Relaxed structures from a DFT study of Pb on Zn's site in ZnO (P63mc)

They can include metastable forms and reference structures, such as a clean host or a free molecule. Learned potentials proposed many of the starting structures, and made any amorphous part.

A periodic cell (O150PbZn149, charge +2), relaxed in DD-r2SCAN (23.1% exact exchange):
300
Lattice="16.1289 0 0 -8.0644 13.968 0 0 0 15.5288" pbc="T T T"
Zn 8.059 4.639 0.015
Zn 11.295 4.639 0.015
Zn -3.216 7.444 0.032
Zn 6.44 7.444 0.032
Zn -1.596 10.247 0.015
Zn 4.821 10.247 0.015
Zn -6.452 13.049 0.032
Zn -3.214 13.05 0.015
Zn 6.439 13.05 0.015
Zn 9.677 7.365 0.088
Zn -4.765 10.286 0.088
Zn 7.99 10.286 0.088
O 0 1.86 1.961
O 3.224 1.86 1.961
O 6.45 1.863 1.962
O 9.677 1.866 1.96
O 12.904 1.863 1.962
O -1.615 4.658 1.961
O 1.612 4.656 1.958
O 4.84 4.658 1.961
O 8.065 4.668 1.976
O 11.288 4.668 1.976
O -3.235 7.454 1.989
O -0.003 7.45 1.961
O 3.228 7.45 1.961
O 6.459 7.454 1.989
O 9.677 7.459 2.013
O -4.847 10.239 2.013
O -1.624 10.239 1.976
O 1.612 10.242 1.962
O 4.849 10.239 1.976
O 8.071 10.239 2.013
O -6.452 13.028 1.989
O -3.235 13.03 1.976
O -0.004 13.035 1.96
O 3.228 13.035 1.96
O 6.46 13.03 1.976
Zn 1.612 0.939 2.59
Zn 4.838 0.935 2.585
Zn 8.064 0.931 2.579
Zn 11.289 0.931 2.579
Zn 14.516 0.935 2.585
Zn 0.001 3.726 2.579
Zn 3.224 3.726 2.579
Zn 6.447 3.723 2.585
Zn 9.677 3.721 2.59
Zn 12.906 3.723 2.585
Zn -1.607 6.515 2.59
Zn 1.612 6.517 2.579
Zn 4.831 6.515 2.59
Zn 8.056 6.513 2.633
Zn 11.298 6.513 2.633
Zn -3.217 9.308 2.633
Zn 0.003 9.31 2.585
Zn 3.222 9.31 2.585
Zn 6.442 9.308 2.633
Zn -4.838 12.116 2.633
Zn -1.61 12.108 2.59
Zn 1.612 12.107 2.579
Zn 4.834 12.108 2.59
Zn 8.063 12.116 2.633
Zn 9.677 9.312 2.663
O 8.063 0.932 4.546
O 11.29 0.932 4.546
O 0 3.725 4.547
O 3.225 3.725 4.547
O 1.612 6.518 4.547
O 1.612 12.105 4.546
O 1.612 0.931 4.556
O 4.836 0.931 4.552
O 14.517 0.931 4.552
O 6.45 3.727 4.552
O 9.677 3.725 4.556
O 12.903 3.727 4.552
O -1.614 6.519 4.556
O 4.838 6.519 4.556
O 8.07 6.523 4.595
O 11.283 6.523 4.595
O -3.233 9.315 4.595
O -0.002 9.311 4.552
O 3.226 9.311 4.552
O 6.458 9.315 4.595
O 9.677 9.312 4.624
O -4.84 12.098 4.595
O -1.613 12.106 4.556
O 4.838 12.106 4.556
O 8.064 12.098 4.595
Zn -0.001 1.867 5.169
Zn 3.226 1.867 5.169
Zn 6.452 1.862 5.164
Zn 9.677 1.857 5.164
Zn 12.901 1.862 5.164
Zn 8.062 4.643 5.176
Zn 11.291 4.643 5.176
Zn -1.61 4.653 5.169
Zn 1.612 4.656 5.165
Zn 4.834 4.653 5.169
Zn -3.215 7.443 5.186
Zn 0.004 7.448 5.169
Zn 3.221 7.448 5.169
Zn 6.44 7.443 5.186
Zn 9.677 7.445 5.23
Zn -4.835 10.246 5.23
Zn -1.602 10.249 5.177
Zn 1.612 10.245 5.164
Zn 4.826 10.249 5.176
Zn 8.06 10.246 5.23
Zn -6.452 13.05 5.186
Zn -3.216 13.045 5.177
Zn 0.004 13.04 5.164
Zn 3.221 13.04 5.164
Zn 6.44 13.045 5.176
O -0.001 1.865 7.139
O 3.226 1.865 7.139
O 6.453 1.861 7.134
O 9.677 1.859 7.134
O 12.9 1.861 7.134
O 8.063 4.647 7.148
O 11.29 4.647 7.148
O -1.612 4.655 7.139
O 1.612 4.656 7.136
O 4.836 4.655 7.139
O 0.001 7.449 7.139
O 3.223 7.449 7.139
O -1.605 10.247 7.148
O 1.612 10.246 7.134
O 4.83 10.247 7.148
O -3.219 13.042 7.148
O 0.002 13.039 7.134
O 3.222 13.039 7.134
O 6.443 13.042 7.148
O -3.218 7.445 7.158
O 6.442 7.445 7.158
O 9.677 7.454 7.22
O -4.843 10.241 7.22
O 8.068 10.241 7.22
O -6.452 13.047 7.158
Zn 8.065 0.931 7.748
Zn 11.288 0.931 7.748
Zn 1.612 12.107 7.748
Zn 4.841 0.942 7.75
Zn 14.513 0.942 7.75
Zn 1.612 0.95 7.76
Zn 0.002 3.727 7.752
Zn 3.222 3.727 7.752
Zn 6.443 3.717 7.75
Zn 9.677 3.712 7.752
Zn 12.911 3.717 7.75
Zn -1.597 6.509 7.76
Zn 1.612 6.515 7.752
Zn 4.822 6.509 7.76
Zn 8.039 6.496 7.751
Zn 11.314 6.496 7.751
Zn -3.195 9.302 7.751
Zn 0.01 9.309 7.75
Zn 3.214 9.309 7.75
Zn 6.42 9.302 7.751
Zn 9.677 9.312 7.806
Zn -4.832 12.138 7.751
Zn -1.602 12.112 7.752
Zn 4.827 12.112 7.752
Zn 8.057 12.138 7.751
O 1.612 0.941 9.735
O 4.837 0.942 9.723
O 8.064 0.931 9.721
O 11.29 0.931 9.721
O 14.516 0.942 9.723
O 0.002 3.726 9.726
O 3.223 3.726 9.726
O 6.442 3.721 9.723
O 9.677 3.721 9.727
O 12.912 3.721 9.723
O -1.606 6.514 9.735
O 1.612 6.516 9.726
O 4.83 6.514 9.735
O 8.041 6.501 9.738
O 11.312 6.501 9.738
O -3.2 9.301 9.738
O 0.008 9.306 9.723
O 3.217 9.306 9.723
O 6.424 9.301 9.738
O -4.835 12.134 9.738
O -1.61 12.108 9.727
O 1.612 12.106 9.721
O 4.835 12.108 9.727
O 8.06 12.134 9.738
O 9.677 9.312 9.888
Zn 9.677 7.373 10.224
Zn -4.773 10.282 10.224
Zn 7.997 10.282 10.224
Zn -0.004 1.872 10.341
Zn 3.228 1.872 10.341
Zn 6.455 1.86 10.335
Zn 9.677 1.853 10.338
Zn 12.898 1.86 10.335
Zn -1.607 4.649 10.341
Zn 4.832 4.649 10.341
Zn 8.055 4.622 10.333
Zn 11.298 4.622 10.333
Zn 1.612 4.656 10.339
Zn -3.204 7.437 10.342
Zn 0.009 7.448 10.341
Zn 3.216 7.448 10.341
Zn 6.429 7.437 10.342
Zn 1.612 10.249 10.335
Zn -1.58 10.253 10.333
Zn 4.804 10.253 10.333
Zn 0.007 13.042 10.338
Zn 3.217 13.042 10.338
Zn -6.452 13.063 10.342
Zn -3.201 13.061 10.333
Zn 6.426 13.061 10.333
O -0.003 1.859 12.316
O 3.227 1.859 12.316
O 6.458 1.858 12.308
O 9.677 1.855 12.31
O 12.895 1.858 12.308
O 8.064 4.624 12.309
O 11.289 4.624 12.309
O -1.618 4.656 12.316
O 1.612 4.656 12.313
O 4.843 4.656 12.316
O 9.677 7.351 12.3
O -3.24 7.458 12.326
O -0.003 7.454 12.316
O 3.227 7.454 12.316
O 6.465 7.458 12.326
O -4.753 10.293 12.299
O -1.586 10.26 12.309
O 1.612 10.252 12.308
O 4.81 10.26 12.309
O 7.978 10.293 12.299
O -6.452 13.021 12.326
O 0.006 13.041 12.31
O 3.218 13.041 12.31
O -3.199 13.053 12.309
O 6.423 13.053 12.309
Zn 8.068 0.929 12.932
Zn 11.285 0.929 12.932
Zn 1.612 0.954 12.935
Zn 4.85 0.955 12.936
Zn 14.503 0.955 12.936
Zn 0.002 3.727 12.93
Zn 3.222 3.727 12.93
Zn 6.437 3.703 12.936
Zn 9.677 3.696 12.942
Zn 12.916 3.703 12.936
Zn -1.594 6.507 12.935
Zn 1.612 6.515 12.93
Zn 4.818 6.507 12.935
Zn 0.026 9.311 12.936
Zn 3.199 9.311 12.936
Pb 9.677 9.312 12.872
Zn -1.589 12.12 12.942
Zn 1.612 12.111 12.932
Zn 4.813 12.12 12.942
Zn 7.974 6.419 12.969
Zn 11.379 6.419 12.969
Zn -3.095 9.284 12.969
Zn 6.319 9.284 12.969
Zn -4.798 12.234 12.969
Zn 8.022 12.234 12.969
O 1.612 0.92 14.903
O 4.835 0.928 14.903
O 8.062 0.932 14.902
O 11.291 0.932 14.902
O 14.518 0.928 14.903
O -0.001 3.725 14.898
O 3.226 3.725 14.898
O 6.452 3.729 14.903
O 9.677 3.734 14.909
O 12.901 3.729 14.903
O -1.623 6.524 14.903
O 1.612 6.519 14.898
O 4.848 6.524 14.903
O 8.069 6.53 14.913
O 11.284 6.53 14.913
O -3.239 9.311 14.913
O -0.005 9.311 14.903
O 3.229 9.311 14.903
O 6.463 9.311 14.913
O 9.677 9.312 14.943
O -4.846 12.096 14.913
O -1.622 12.101 14.909
O 1.612 12.104 14.902
O 4.846 12.101 14.909
O 8.071 12.096 14.913
Zn 0.001 1.867 15.524
Zn 3.224 1.867 15.524
Zn 6.451 1.862 15.525
Zn 9.677 1.859 15.523
Zn 12.902 1.862 15.525
Zn -1.609 4.655 15.524
Zn 1.612 4.656 15.52
Zn 4.833 4.655 15.524
Zn 0.003 7.446 15.524
Zn 3.222 7.446 15.524
Zn 1.612 10.244 15.525
Zn 0.002 13.039 15.523
Zn 3.222 13.039 15.523

A periodic cell (O150PbZn149, charge +1, net moment 1 μB), relaxed in DD-r2SCAN (23.1% exact exchange):
300
Lattice="16.1289 0 0 -8.0644 13.968 0 0 0 15.5288" pbc="T T T"
Zn -0.01 1.873 0.006
Zn 3.225 1.866 0.015
Zn 6.46 1.873 0.006
Zn -3.222 7.437 0.006
Zn 9.672 7.437 0.006
Zn -1.611 10.242 0.015
Zn 8.061 10.242 0.015
Zn 0.013 13.04 0.006
Zn 6.438 13.04 0.006
Zn -4.839 10.169 0.095
Zn -6.517 13.074 0.095
Zn -3.162 13.074 0.095
O 0.003 1.862 1.972
O 3.225 1.858 1.98
O 6.447 1.862 1.972
O 9.675 1.862 1.961
O 12.904 1.862 1.961
O -1.614 4.656 1.964
O 1.613 4.656 1.963
O 4.837 4.656 1.963
O 8.064 4.656 1.964
O 11.29 4.658 1.961
O 3.225 7.45 1.963
O -3.226 7.453 1.972
O -0.001 7.45 1.963
O 6.451 7.45 1.963
O 9.676 7.453 1.972
O -4.839 10.232 2.034
O -1.617 10.246 1.98
O 1.612 10.243 1.963
O 4.838 10.243 1.963
O 8.068 10.246 1.98
O -6.462 13.043 2.034
O -3.217 13.043 2.034
O -0.003 13.035 1.972
O 3.225 13.037 1.964
O 6.454 13.035 1.972
Zn 1.61 0.949 2.624
Zn 4.841 0.949 2.624
Zn 8.066 0.933 2.585
Zn 11.29 0.933 2.58
Zn 14.513 0.933 2.585
Zn -0.001 3.73 2.584
Zn 3.225 3.732 2.585
Zn 6.451 3.73 2.584
Zn 9.678 3.724 2.58
Zn 12.901 3.724 2.58
Zn -1.61 6.516 2.584
Zn 1.613 6.519 2.582
Zn 4.837 6.519 2.582
Zn 8.06 6.516 2.584
Zn 11.29 6.515 2.585
Zn -3.213 9.301 2.624
Zn 0.005 9.309 2.585
Zn 3.225 9.311 2.582
Zn 6.445 9.309 2.585
Zn 9.663 9.301 2.624
Zn -4.839 12.106 2.626
Zn -1.597 12.099 2.624
Zn 1.616 12.104 2.584
Zn 4.834 12.104 2.584
Zn 8.047 12.099 2.624
O 11.29 0.931 4.548
O 9.676 3.725 4.548
O 12.903 3.725 4.548
O 1.611 0.933 4.588
O 4.839 0.933 4.588
O 8.066 0.933 4.553
O 14.513 0.933 4.553
O 0 3.727 4.552
O 3.225 3.729 4.553
O 6.45 3.727 4.552
O -1.611 6.519 4.552
O 1.613 6.519 4.551
O 4.837 6.519 4.551
O 8.062 6.519 4.552
O 11.29 6.516 4.553
O -3.225 9.31 4.588
O 0.002 9.31 4.553
O 3.225 9.311 4.551
O 6.448 9.31 4.553
O 9.676 9.31 4.588
O -4.839 12.106 4.597
O -1.611 12.106 4.588
O 1.613 12.104 4.552
O 4.837 12.104 4.552
O 8.061 12.106 4.588
Zn -0.012 1.87 5.175
Zn 3.225 1.876 5.182
Zn 6.462 1.87 5.175
Zn 9.68 1.865 5.167
Zn 12.899 1.865 5.167
Zn -1.615 4.655 5.166
Zn 1.612 4.659 5.17
Zn 4.838 4.659 5.17
Zn 8.065 4.655 5.166
Zn 11.29 4.652 5.167
Zn -3.225 7.437 5.175
Zn 0.002 7.448 5.17
Zn 3.225 7.45 5.169
Zn 6.448 7.448 5.17
Zn 9.676 7.437 5.175
Zn -4.839 10.24 5.2
Zn -1.602 10.237 5.182
Zn 1.615 10.242 5.17
Zn 4.835 10.242 5.17
Zn 8.052 10.237 5.182
Zn -6.455 13.039 5.2
Zn -3.224 13.039 5.2
Zn 0.011 13.043 5.175
Zn 3.225 13.038 5.166
Zn 6.439 13.043 5.175
O -0.01 1.869 7.143
O 3.225 1.875 7.149
O 6.46 1.869 7.143
O 9.679 1.864 7.137
O 12.9 1.864 7.136
O -1.615 4.655 7.136
O 1.612 4.658 7.14
O 4.838 4.658 7.14
O 8.066 4.655 7.136
O 11.29 4.653 7.136
O -3.226 7.438 7.143
O 0.001 7.449 7.14
O 3.225 7.45 7.139
O 6.449 7.449 7.14
O 9.676 7.438 7.143
O -1.603 10.237 7.149
O 1.614 10.242 7.14
O 4.836 10.242 7.14
O 8.053 10.237 7.149
O 0.009 13.042 7.143
O 3.225 13.039 7.136
O 6.441 13.042 7.143
O -4.839 10.243 7.182
O -6.452 13.037 7.182
O -3.226 13.037 7.182
Zn 1.607 0.954 7.742
Zn 4.843 0.954 7.742
Zn -3.209 9.297 7.742
Zn 9.66 9.297 7.742
Zn -1.592 12.099 7.742
Zn 8.042 12.099 7.742
Zn 8.072 0.936 7.757
Zn 11.29 0.932 7.753
Zn 14.507 0.936 7.757
Zn -0.002 3.733 7.754
Zn 3.225 3.738 7.763
Zn 6.453 3.733 7.754
Zn 9.677 3.725 7.753
Zn 12.902 3.725 7.753
Zn -1.608 6.513 7.754
Zn 1.614 6.52 7.756
Zn 4.836 6.52 7.756
Zn 8.058 6.513 7.754
Zn 11.29 6.509 7.757
Zn 0.011 9.306 7.763
Zn 3.225 9.31 7.756
Zn 6.439 9.306 7.763
Zn -4.839 12.106 7.779
Zn 1.62 12.103 7.754
Zn 4.83 12.103 7.754
O 8.066 0.933 9.728
O 11.29 0.932 9.724
O 14.513 0.933 9.728
O 1.609 0.96 9.719
O 4.841 0.96 9.719
O 0 3.734 9.725
O 3.225 3.733 9.736
O 6.451 3.734 9.725
O 9.677 3.725 9.724
O 12.902 3.725 9.724
O -1.605 6.514 9.725
O 1.614 6.52 9.728
O 4.836 6.52 9.728
O 8.056 6.514 9.725
O 11.29 6.516 9.728
O -3.203 9.295 9.719
O 0.006 9.308 9.736
O 3.225 9.31 9.728
O 6.444 9.308 9.736
O 9.653 9.295 9.719
O -1.587 12.094 9.719
O 1.62 12.101 9.725
O 4.83 12.101 9.725
O 8.037 12.094 9.719
O -4.839 12.106 9.798
Zn -4.839 10.185 10.245
Zn -6.503 13.066 10.245
Zn -3.176 13.066 10.245
Zn -0.015 1.879 10.337
Zn 3.225 1.877 10.342
Zn 6.466 1.879 10.337
Zn 9.682 1.865 10.342
Zn 12.897 1.866 10.342
Zn -1.617 4.654 10.34
Zn 1.61 4.662 10.344
Zn 4.841 4.662 10.344
Zn 8.067 4.654 10.34
Zn 11.29 4.65 10.342
Zn -3.22 7.429 10.337
Zn 0.003 7.445 10.344
Zn 3.225 7.45 10.342
Zn 6.447 7.445 10.344
Zn 9.67 7.429 10.337
Zn -1.601 10.236 10.342
Zn 1.618 10.243 10.344
Zn 4.832 10.243 10.344
Zn 8.051 10.236 10.342
Zn 0.021 13.042 10.337
Zn 3.225 13.041 10.34
Zn 6.429 13.042 10.337
O -4.839 10.052 12.25
O -6.618 13.133 12.25
O -3.061 13.133 12.25
O -0.033 1.893 12.31
O 3.225 1.856 12.324
O 6.483 1.893 12.31
O 9.684 1.867 12.313
O 12.895 1.867 12.313
O 11.29 4.648 12.313
O -1.619 4.653 12.311
O 1.612 4.657 12.318
O 4.838 4.657 12.318
O 8.07 4.653 12.311
O -3.216 7.407 12.31
O 0 7.449 12.318
O 3.225 7.45 12.314
O 6.45 7.449 12.318
O 9.666 7.407 12.31
O -1.62 10.247 12.324
O 1.613 10.243 12.318
O 4.837 10.243 12.318
O 8.07 10.247 12.324
O 0.042 13.049 12.31
O 3.225 13.044 12.311
O 6.409 13.049 12.31
Zn 8.081 0.941 12.935
Zn 11.29 0.934 12.933
Zn 14.498 0.941 12.935
Zn -0.009 3.749 12.938
Zn 3.225 3.739 12.935
Zn 6.46 3.749 12.938
Zn 9.679 3.724 12.933
Zn 12.9 3.724 12.933
Zn -1.597 6.499 12.938
Zn 1.616 6.521 12.933
Zn 4.834 6.521 12.933
Zn 8.048 6.499 12.938
Zn 11.29 6.499 12.935
Zn 0.011 9.305 12.935
Zn 3.225 9.308 12.933
Zn 6.439 9.305 12.935
Pb -4.839 12.106 12.935
Zn 1.637 12.102 12.938
Zn 4.813 12.102 12.938
Zn 1.57 1.026 12.951
Zn 4.881 1.026 12.951
Zn -3.166 9.228 12.951
Zn 9.616 9.228 12.951
Zn -1.51 12.095 12.951
Zn 7.96 12.095 12.951
O 1.613 0.925 14.911
O 4.838 0.925 14.911
O 8.059 0.929 14.907
O 11.29 0.93 14.904
O 14.52 0.929 14.907
O 0.001 3.726 14.907
O 3.225 3.717 14.905
O 6.449 3.726 14.907
O 9.675 3.726 14.904
O 12.904 3.726 14.904
O -1.611 6.52 14.907
O 1.613 6.519 14.903
O 4.837 6.519 14.903
O 8.062 6.52 14.907
O 11.29 6.524 14.907
O -3.232 9.316 14.911
O -0.008 9.317 14.905
O 3.225 9.312 14.903
O 6.458 9.317 14.905
O 9.682 9.316 14.911
O -1.62 12.109 14.911
O 1.612 12.103 14.907
O 4.838 12.103 14.907
O 8.07 12.109 14.911
O -4.839 12.106 15.122
Zn 9.678 1.864 15.521
Zn 12.901 1.864 15.521
Zn -1.615 4.656 15.526
Zn 1.615 4.659 15.524
Zn 4.836 4.659 15.524
Zn 8.065 4.656 15.526
Zn 11.29 4.654 15.521
Zn 3.225 7.45 15.523
Zn 0.003 7.45 15.524
Zn 6.447 7.45 15.524
Zn 1.614 10.24 15.524
Zn 4.837 10.24 15.524
Zn 3.225 13.038 15.526

A periodic cell (O150PbZn149), relaxed in DD-r2SCAN (23.1% exact exchange):
300
Lattice="16.1289 0 0 -8.0644 13.968 0 0 0 15.5288" pbc="T T T"
Zn 3.225 1.854 0
Zn -1.615 4.655 -0.001
Zn 8.066 4.655 -0.001
Zn 3.225 7.45 -0.001
Zn -1.621 10.248 0
Zn 8.071 10.248 0
Zn 3.225 13.039 -0.001
Zn -4.839 10.178 0.109
Zn -6.508 13.069 0.108
Zn -3.17 13.069 0.108
O -0.004 1.87 1.967
O 3.225 1.864 1.973
O 6.454 1.87 1.967
O 9.677 1.863 1.961
O 12.902 1.863 1.961
O -1.616 4.655 1.967
O 1.612 4.659 1.965
O 4.838 4.659 1.965
O 8.066 4.655 1.967
O 11.29 4.655 1.961
O -3.221 7.443 1.967
O 0.002 7.448 1.965
O 3.225 7.45 1.967
O 6.448 7.448 1.965
O 9.672 7.443 1.967
O -1.612 10.242 1.973
O 1.615 10.242 1.965
O 4.835 10.242 1.965
O 8.062 10.242 1.973
O 0.007 13.036 1.967
O 3.225 13.039 1.967
O 6.443 13.036 1.967
O -4.839 10.196 2.065
O -6.493 13.061 2.065
O -3.185 13.061 2.065
Zn -4.839 12.106 2.548
Zn 8.065 0.932 2.579
Zn 11.29 0.934 2.58
Zn 14.514 0.932 2.579
Zn 1.607 0.96 2.621
Zn 4.843 0.96 2.621
Zn -0.002 3.731 2.583
Zn 3.225 3.732 2.581
Zn 6.452 3.731 2.583
Zn 9.679 3.724 2.58
Zn 12.9 3.724 2.58
Zn -1.608 6.514 2.583
Zn 1.614 6.519 2.586
Zn 4.837 6.519 2.586
Zn 8.059 6.514 2.583
Zn 11.29 6.517 2.579
Zn -3.204 9.293 2.621
Zn 0.005 9.309 2.581
Zn 3.225 9.311 2.586
Zn 6.445 9.309 2.581
Zn 9.654 9.293 2.621
Zn -1.586 12.096 2.621
Zn 1.618 12.103 2.583
Zn 4.832 12.103 2.583
Zn 8.036 12.096 2.621
O 8.069 0.934 4.548
O 14.51 0.934 4.548
O 3.225 3.735 4.549
O 11.29 6.513 4.548
O 0.008 9.307 4.549
O 6.442 9.307 4.549
O -4.839 12.106 4.55
O 1.609 0.944 4.585
O 4.841 0.944 4.585
O 11.29 0.931 4.55
O 0 3.73 4.552
O 6.451 3.73 4.552
O 9.677 3.725 4.55
O 12.902 3.725 4.55
O -1.609 6.516 4.552
O 1.614 6.519 4.555
O 4.837 6.519 4.555
O 8.059 6.516 4.552
O -3.217 9.303 4.585
O 3.225 9.31 4.555
O 9.667 9.303 4.585
O -1.601 12.102 4.585
O 1.616 12.103 4.552
O 4.834 12.103 4.552
O 8.051 12.102 4.585
Zn -0.014 1.87 5.173
Zn 3.225 1.879 5.176
Zn 6.464 1.87 5.173
Zn 9.68 1.864 5.17
Zn 12.899 1.864 5.17
Zn -1.615 4.655 5.17
Zn 1.612 4.658 5.173
Zn 4.838 4.658 5.173
Zn 8.065 4.655 5.17
Zn 11.29 4.653 5.17
Zn -3.226 7.434 5.173
Zn 0.001 7.448 5.173
Zn 3.225 7.45 5.174
Zn 6.449 7.448 5.173
Zn 9.676 7.434 5.173
Zn -4.839 10.247 5.161
Zn -1.599 10.235 5.176
Zn 1.614 10.242 5.173
Zn 4.836 10.242 5.173
Zn 8.049 10.235 5.176
Zn -6.449 13.035 5.161
Zn -3.23 13.035 5.161
Zn 0.013 13.044 5.173
Zn 3.225 13.038 5.17
Zn 6.437 13.045 5.173
O -0.014 1.87 7.139
O 3.225 1.879 7.138
O 6.464 1.87 7.139
O 9.68 1.864 7.139
O 12.899 1.864 7.139
O -1.615 4.655 7.138
O 1.612 4.658 7.142
O 4.838 4.658 7.142
O 8.065 4.655 7.138
O 11.29 4.652 7.139
O -3.226 7.434 7.139
O 0.001 7.449 7.142
O 3.225 7.45 7.144
O 6.449 7.449 7.142
O 9.676 7.434 7.139
O -4.839 10.242 7.144
O -1.599 10.235 7.138
O 1.614 10.242 7.142
O 4.836 10.242 7.142
O 8.049 10.235 7.138
O -6.453 13.037 7.144
O -3.226 13.037 7.144
O 0.013 13.044 7.139
O 3.225 13.038 7.139
O 6.437 13.045 7.139
Zn 1.609 0.946 7.726
Zn 4.841 0.946 7.726
Zn -3.216 9.302 7.726
Zn 9.666 9.302 7.726
Zn -1.599 12.101 7.726
Zn 8.05 12.101 7.726
Zn 8.069 0.935 7.762
Zn 11.29 0.931 7.757
Zn 14.51 0.935 7.762
Zn -0.002 3.73 7.759
Zn 3.225 3.734 7.768
Zn 6.452 3.73 7.759
Zn 9.677 3.725 7.757
Zn 12.902 3.725 7.757
Zn -1.61 6.515 7.759
Zn 1.613 6.519 7.761
Zn 4.837 6.519 7.761
Zn 8.06 6.515 7.759
Zn 11.29 6.512 7.762
Zn 0.007 9.308 7.768
Zn 3.225 9.311 7.761
Zn 6.443 9.308 7.768
Zn -4.839 12.106 7.753
Zn 1.617 12.104 7.759
Zn 4.833 12.104 7.759
O 8.065 0.932 9.73
O 11.29 0.932 9.727
O 14.514 0.932 9.73
O 1.611 0.965 9.693
O 4.839 0.965 9.693
O -0.001 3.733 9.727
O 3.225 3.733 9.738
O 6.451 3.733 9.727
O 9.677 3.724 9.727
O 12.902 3.724 9.727
O -1.607 6.514 9.727
O 1.613 6.519 9.731
O 4.837 6.519 9.731
O 8.057 6.514 9.727
O 11.29 6.517 9.73
O -3.198 9.294 9.693
O 0.007 9.308 9.738
O 3.225 9.311 9.731
O 6.444 9.308 9.738
O 9.648 9.294 9.693
O -4.839 12.106 9.748
O -1.584 12.09 9.693
O 1.619 12.102 9.727
O 4.831 12.102 9.727
O 8.034 12.09 9.693
Zn -0.004 1.87 10.342
Zn 3.225 1.865 10.339
Zn 6.454 1.87 10.342
Zn 9.678 1.863 10.347
Zn 12.901 1.863 10.347
Zn -1.616 4.655 10.345
Zn 1.61 4.658 10.349
Zn 4.841 4.658 10.349
Zn 8.066 4.655 10.345
Zn 11.29 4.654 10.347
Zn -3.222 7.443 10.342
Zn 0 7.446 10.349
Zn 3.225 7.45 10.345
Zn 6.45 7.446 10.349
Zn 9.672 7.443 10.342
Zn -4.839 10.193 10.253
Zn -1.611 10.242 10.339
Zn 1.616 10.244 10.349
Zn 4.835 10.244 10.349
Zn 8.061 10.242 10.339
Zn 0.007 13.036 10.342
Zn 3.225 13.04 10.345
Zn 6.443 13.036 10.342
Zn -6.496 13.062 10.253
Zn -3.183 13.062 10.253
O -4.839 9.971 12.195
O -6.688 13.173 12.196
O -2.991 13.173 12.196
O -0.038 1.909 12.311
O 3.225 1.859 12.321
O 6.488 1.909 12.311
O 9.684 1.867 12.316
O 12.895 1.867 12.316
O 11.29 4.647 12.316
O -1.618 4.653 12.314
O 1.615 4.661 12.322
O 4.835 4.661 12.322
O 8.068 4.653 12.314
O -3.205 7.394 12.311
O 0.005 7.45 12.322
O 3.225 7.45 12.317
O 6.445 7.45 12.322
O 9.655 7.394 12.311
O -1.617 10.245 12.321
O 1.615 10.238 12.322
O 4.835 10.238 12.322
O 8.067 10.245 12.321
O 0.058 13.046 12.311
O 3.225 13.042 12.314
O 6.392 13.046 12.311
Zn 8.072 0.936 12.928
Zn 11.29 0.932 12.933
Zn 14.507 0.936 12.928
Zn 1.567 0.997 12.934
Zn 4.884 0.997 12.934
Zn 3.225 3.728 12.935
Zn 9.678 3.724 12.933
Zn 12.902 3.724 12.933
Zn -0.006 3.751 12.941
Zn 6.457 3.751 12.941
Zn -1.594 6.5 12.941
Zn 1.617 6.521 12.937
Zn 4.833 6.521 12.937
Zn 8.044 6.5 12.941
Zn 11.29 6.509 12.928
Zn -3.192 9.24 12.934
Zn 9.642 9.239 12.934
Zn 0.002 9.31 12.935
Zn 3.225 9.306 12.937
Zn 6.448 9.31 12.935
Zn -1.534 12.112 12.934
Zn 1.638 12.098 12.941
Zn 4.812 12.098 12.941
Zn 7.984 12.112 12.934
Pb -4.839 12.105 13.002
O 1.607 0.925 14.908
O 4.843 0.925 14.908
O 8.062 0.93 14.904
O 11.29 0.93 14.906
O 14.517 0.93 14.904
O 0.001 3.73 14.912
O 3.225 3.717 14.908
O 6.449 3.73 14.912
O 9.676 3.725 14.906
O 12.904 3.725 14.906
O -1.608 6.517 14.912
O 1.614 6.519 14.908
O 4.836 6.519 14.908
O 8.059 6.517 14.912
O 11.29 6.52 14.904
O -3.234 9.311 14.908
O -0.008 9.316 14.908
O 3.225 9.31 14.908
O 6.458 9.316 14.908
O 9.685 9.311 14.908
O -1.616 12.113 14.908
O 1.616 12.102 14.912
O 4.834 12.102 14.912
O 8.066 12.113 14.908
O -4.839 12.106 15.359
Zn -0.006 1.87 15.526
Zn 6.457 1.869 15.526
Zn 9.677 1.863 15.519
Zn 12.902 1.863 15.519
Zn 1.616 4.657 15.524
Zn 4.834 4.657 15.524
Zn 11.29 4.656 15.519
Zn -3.223 7.441 15.526
Zn 9.673 7.441 15.526
Zn 0.002 7.452 15.524
Zn 6.448 7.452 15.524
Zn 1.612 10.24 15.524
Zn 4.839 10.24 15.524
Zn 0.008 13.038 15.526
Zn 6.442 13.038 15.526
